DFT results

## HfCrCuS4 (Cm, #8)
r²SCAN results
ΔE_hull: 53 meV/atom
cohesive energy (E_coh): 4.85 eV/atom
mass density: 5.13 g/cc
formation energy E_f calculated with spin–orbit coupling (SOC): -1.200 eV/atom

## olivine nickel(III) phosphate
r2SCAN+U results
average Ni Bader charge: 1.55 e
average P Bader charge: 3.86 e
average O Bader charge: -1.35 e